{"compound": "Ta4MoS3Se7", "space_group": "Cm", "system": "point defect P_{S} (site 3 of 3), 1 in 9", "method": "HSE06+D3(BJ)", "remark": "doubtful: the cells may differ in a second way, such as a distortion that only some of them made, so their differences needn't come from the stated change", "density of states within about 0.4 eV of the Fermi energy [states/eV per atom]": 0.406}
{"compound": "Ba2Mg4InGa3", "space_group": "P-4m2", "system": "point defect Cd_{Mg} (site 2 of 3), 1 in 16", "method": "AM05", "density of states within about 0.4 eV of the Fermi energy [states/eV per atom]": 0.631}